According to TASK, an H interstitial near where pseudomorphic Al<sub>0.5</sub>Ga<sub>0.5</sub>N meets the (0001) face of GaN (2.6 Å into the Al0.5Ga0.5N from interface 2, the N face, (000-1), of GaN against Al0.5Ga0.5N, bonded to 1 Ga + 1 N at charge +1, bonded to 1 Al + 2 Ga at charge -1) (remark: one site in one model; the same calculation in HSE06 missed its lab check) has a transition level above valence band of GaN (+1/-1) of 2.25 eV.

According to r2SCAN on r2SCAN+rVV10 geometries, an Al atom (bonded to O and 2 C, and to O of the surface) of intact adsorbed AlMe2(OiPr) on bare MgO(100) (coverage 0.71 per nm²) has a Bader charge of Al (ground state) of 2.37 e, a Bader charge of Al (with the core hole, counting its charge) of 2.58 e and an adsorbate's gain of Bader electrons with the core hole (which overstates the charge transfer) of 0.20.

According to r2SCAN, Ga at the Σ13 (431)[-111] symmetric tilt grain boundary in bcc Mo (substituting on the most open Mo site, one solute atom per 1.01 nm²) (remark: this method missed its lab check) has a segregation energy from a substitutional site in bulk Mo (negative if bound) of -0.09 eV.

At the r2SCAN level, diffusion of the interstitial N along the coincidence interface of tetragonal MoSi2(110) with N-terminated TiN(111) (4:9 lattice match, 0.1° rotation, strains of 0.9% and 0.6% in TiN) (remark: this method missed its lab check; an idealized interface) shows a migration barrier (along [-111]) of 1.54 eV, a migration barrier (in the plane, perpendicular to [-111]) of 1.54 eV, a migration barrier in the easiest direction minus the bulk's of 0.58 eV and a migration barrier in the easiest direction minus the bulk's, plus the segregation energy of -2.83 eV.

At the r2SCAN level, the recoil ejection of GeF from the surface of initially bare Ge(100), with buckled dimers (p(2×2)), then modified (added HF: 1.6 per nm²) (kick along the outward normal to the group GeF as a whole, which has 3 Ge-Ge bonds to the surface and whose Ge lies 1.68 Å below the highest atom, 1.28 nm² cell at 0 K) (remark: this method missed its lab check on differences between elements' cohesive energies) shows a frozen-atom removal energy (to take neutral GeF far away with every atom frozen) of 4.95 eV.

At the r2SCAN level, Fe (iron) in Im-3m (sheared along [11-1] on (123), cell otherwise free to relax) (remark: functionals differ widely for this metal) shows a true shear stress (at 19.2% shear strain) of 7.55 GPa and a true shear stress (at 21% shear strain) of 6.56 GPa.

At the r2SCAN ΔSCF level, the Sn<sub>Ga</sub>-Ca<sub>Ga</sub> associate in wurtzite gallium(III) nitride (charge 0, atom: Sn with 4 N at 2.00 to 2.06 Å, part of the defect) (remark: such values missed their lab check, which had only other elements) shows a core-level Sn 3d binding-energy shift (relative to Sn on Ga's site at charge +1) of -0.49 eV, an initial-state part of the Sn 3d shift (relative to Sn on Ga's site at charge +1) of -0.49 eV and a final-state (screening) part of the Sn 3d shift (relative to Sn on Ga's site at charge +1) of 0.00 eV.

At the PBEsol on r2SCAN+rVV10 geometries level, a free-standing (111) film of 5 cation layers cut from polar orthorhombic (Pca21) ZrO2 (polar axis c, with 2 H2O taken up on each face per 46 Å² cell) (remark: not checked against measurements; it may have no barrier to the lower form; sensitive to the arrangement of H; only metastable) shows a vacuum level at the polarization's positive face minus that at its negative face of -0.91 eV.

According to r2SCAN, a Ga atom (bonded to 4 O; 2.66 Å from the defect) at interstitial H (charge +1; as a hydroxyl; nearest metals Ga at 2.4 Å, Ga at 2.5 Å, In at 2.5 Å, Ga at 2.7 Å and Ga at 3.3 Å) in a-InGaO (In:Ga = 1:5) (remark: such values missed their lab check; a learned potential made the glass) has a quadrupole coupling C_Q of ⁷¹Ga of -19.0 MHz and a field-gradient asymmetry η of 0.72.

According to rev-vdW-DF2, the reaction Ru(hfac)2(CO)2* → Ru(hfac)2(CO)* + CO* on Ru(0001) precovered with 15.7 Zn per nm² (1.59 nm² cell, hfac: hexafluoroacetylacetonate) has a Ru-C distance in the transition state (breaking bond) of 2.62 Å, a magnitude of the transition state's imaginary frequency (rigid slab) of 150 cm-1, a net Bader charge on the adsorbate in the transition state of -0.69 e and a zero-point correction to the forward barrier of -0.08 eV.

According to TASK, interstitial H near the interface of amorphous Al2O3 on SnO(001) (depth 5.3 Å in SnO from interface 2, O-bonded (1) at charge +1, Sn-bonded (2) at charge -1) (remark: one site in one model; shallow levels aren't counted) has a stable charge with the Fermi level at the VBM of SnO of 1 e and a stable charge with the Fermi level at the CBM of SnO of -1 e.

At the r2SCAN level, the v<sub>O</sub>-Y<sub>Ge</sub> associate in α-quartz germania (lowest-energy structure taken separately for each charge) (remark: not checked against measurements) shows a relaxation volume (charge +1, Fermi level at the valence band top) of -3.0 Å³, a relaxation volume (charge +1, Fermi level at the conduction band bottom) of 3.7 Å³, a slope of the formation energy with tensile biaxial strain in the (001) plane (charge +1, Fermi level at the valence band top) of 22 meV/%, a slope of the formation energy with tensile strain under uniaxial stress along [100] (charge +1, Fermi level at the valence band top, minimum over orientations) of -12 meV/% and a slope of the formation energy with tensile strain under uniaxial stress along [100] (charge +1, Fermi level at the valence band top, maximum over orientations) of 26 meV/%.

At the r2SCAN level, a Si vacancy defect near the (111) Si/Si<sub>3</sub>N<sub>4</sub> interface (4.6 Å deep on the Si side of interface 1, 4 Si bonds at the site) (remark: one site in one model; a nearby site is lower; a lower state of another sort isn't counted; not converged with the cell's size; the same calculation in HSE06 missed its lab check) shows an effective correlation energy U (charge -1) of 0.49 eV and an effective correlation energy U (charge -2) of 0.32 eV.

At the r2SCAN ΔSCF on HSE06 geometries level, a Zn atom (bonded to 4 O at 1.93 to 2.03 Å; 2.7 Å from the defect's centre; 0.3 Å into the amorphous HfO2 from the interface) at an O vacancy (charge +2; 2.0 Å into the amorphous InGaZn4O7 from the interface) in a stack of bilayer of a-HfO<sub>2</sub> on top of a-InGaZn<sub>4</sub>O<sub>7</sub> (remark: atoms' shifts narrowly missed their lab check; one small model of the interface; includes a wider rearrangement of the stack; atoms move off their sites; includes this model's interface dipole) shows a core-level Zn 2p binding-energy shift (relative to the mean line inside the amorphous InGaZn4O7 without the defect) of 0.31 eV.

At the r2SCAN+rVV10 level, Mo on Bi's site in rhombohedral Bi2Te3 in R-3m (remark: the spin is unsure) shows a unpaired electrons (charge 0) of 3 and a local moment on the Mo atom (charge 0, in its PAW sphere) of 2.52 μB.

At the rev-vdW-DF2 level, the band of the antisymmetric Al-C stretch of CH3 bonded to Al (mixed with the skeletal bend at Al bonded to two C and two O; one mode per cell) at the reacting site after the step O-H* + AlMe3 → O-AlMe2* + CH4 on amorphous InGaZnO<sub>4</sub> with 6.9 OH/nm² (supercell cross-section 1.2 nm²) (remark: not checked against measurements; one small patch, and a learned potential made the glass; the product may have lower forms) shows an infrared intensity (per cell, field normal to the surface) of 1.6 km/mol.